Formula, Symmetry, Method, net spin moment [μB/atom]
W2KrTe4, P-3m1, r2SCAN+rVV10, 0.00